Compound & Symmetry & System & Functional & Remark & Result & measured \\
\hline
Zn$_{2}$SSe & P3m1 & point defect Zn$_\text{i}^{×}$, 36-atom supercell, referenced to the pure elements & PBE & doubtful: it includes the strain energy of another functional's geometry & E$_{form}$ 2.99 eV & - \\
rock-salt PbSe & - & (001) surface, d$_{slab}$ = 12.4 Å & r²SCAN & - & electron affinity 3.27 eV & PbSe (Fm-3m): electron affinity = 4.2 eV \\
CdZn$_{4}$S$_{4}$Te & Cm & - & PBEsol & doubtful: the gap is so narrow that the bands may be crossed or inverted & calculated bandgap 0.10 eV & - \\
GeSi$_{7}$ & I-42m & point defect V$_\text{Si}^{×}$ (site 3 of 3), 32-atom simulation cell & r²SCAN & - & mean outward relaxation of the nearest neighbours around the defect -0.082 Å; maximum change in position of a host atom 0.111 Å & - \\
MoSSe & - & two-dimensional crystal & PBEsol & - & a 3.202 Å; mean nearest-neighbour distance 2.435 Å; vertical distance between the top and bottom atoms 3.225 Å; average distance d$_{avg}$ from Mo to the 6 nearest atoms 2.454 Å & - \\
lead oxide Pb$_{3}$O$_{4}$ & P4$_{2}$/mbc & - & optB86b-vdW & - & harmonic average of the effective mass of holes over crystal directions 1.097 m0 & - \\
mercury zinc oxide HgZnO$_{2}$ & P3m1 & - & PBE0+D3(BJ) & - & calculated bandgap 1.02 eV & - \\
Ge3Si3N8 & Pm & neutral Ge vacancy (site 2 of 3), 28-atom cell & PBEsol & - & net μ$_{spin}$ per cell 3.993 μB & - \\